Calculated properties

r2SCAN gives Ag$_{2}$LiPd$_{4}$ (Immm, no. 71) a calculated VBM–CBM gap of 0.00 eV.

WC gives Pb$_{2}$Sr$_{3}$Ba$_{3}$SbGe$_{3}$ (C2, no. 5) (-1% biaxial strain parallel to (010)) a calculated VBM–CBM gap of 0.00 eV.

HSE06 predicts that SnTi$_{2}$Ca$_{2}$O$_{8}$ (C2/m, no. 12) (uniaxially strained by +3% along [001]) has a calculated VBM–CBM gap of 4.70 eV.

HSE06@PBE gives AlGa$_{3}$Sb$_{4}$ (Cm, no. 8) a calculated VBM–CBM gap of 0.65 eV.